Computed values

1. amorphous In-Zn oxide (In:Zn = 1:2), Zn atom (with a share of the trapped electrons; neighbours O at 1.92, 1.98 and 2.10 Å; nearest metal Zn at 2.39 Å; 1.83 Å from the defect) at an O vacancy (charge 0; the missing O was bonded to 1 In and 3 Zn; nearest metals Zn at 1.7 Å, Zn at 1.8 Å, In at 2.2 Å, Zn at 2.7 Å and In at 3.0 Å): HSE06 ΔSCF on r2SCAN geometries (remark: not checked against measurements; a learned potential made the glass; it may ionize in a larger cell; includes a lasting rearrangement of the glass) Zn 2p XPS binding energy shift vs. the mean over Zn atoms in the defect-free film -0.27 eV
2. amorphous GaZnO_x (Ga/Zn = 1/5), Zn atom (neighbours O at 1.92, 2.00 and 2.09 Å; H at 1.67 Å; nearest metal Zn at 2.87 Å; 1.67 Å from the defect) at an O vacancy holding two H (charge +2; as one H on metal and a hydroxyl; the missing O was bonded to 4 Zn; nearest metals Zn at 1.9 Å, Zn at 1.9 Å, Zn at 2.3 Å, Zn at 2.9 Å and Zn at 3.1 Å): LAK ΔSCF on r2SCAN geometries (remark: not checked against measurements; a learned potential made the glass; without the cell's charged background, about 0.2 eV higher per unit of positive charge) Zn 2p XPS binding energy shift vs. the mean over Zn atoms in the defect-free film 0.98 eV
3. amorphous phase of In-Ga-Zn-O with 2:1:3 cation stoichiometry, Zn atom (with a share of the trapped electrons; neighbours O at 2.01, 2.01 and 2.12 Å; nearest metal Zn at 2.42 Å; 4.44 Å from the defect) at interstitial H (charge -1; as a hydroxyl; nearest metals Zn at 2.5 Å, Ga at 2.7 Å, Zn at 2.7 Å, In at 2.9 Å and In at 2.9 Å): LAK ΔSCF on r2SCAN geometries (remark: not checked against measurements; a learned potential made the glass; it may ionize in a larger cell; metals trap two of the electrons, and in HSE06 such forms are almost never as stable as charge +1; includes a lasting rearrangement of the glass; without the cell's charged background, about 0.2 eV higher per unit of positive charge) Zn 2p XPS binding energy shift vs. the mean over Zn atoms in the defect-free film 0.27 eV
4. amorphous InZnO_x (In/Zn = 1/3), Zn atom (with a share of the trapped electrons; neighbours O at 1.90, 2.01 and 2.10 Å; nearest metal Zn at 2.49 Å; 4.36 Å from the defect) at interstitial H (charge -1; as a hydroxyl; nearest metals Zn at 2.2 Å, Zn at 2.4 Å, Zn at 2.5 Å, Zn at 2.5 Å and Zn at 2.6 Å): r2SCAN ΔSCF (remark: not checked against measurements; a learned potential made the glass; it may ionize in a larger cell; metals trap two of the electrons, and in HSE06 such forms are almost never as stable as charge +1; without the cell's charged background, about 0.2 eV higher per unit of positive charge) Zn 2p XPS binding energy shift vs. the mean over Zn atoms in the defect-free film -0.08 eV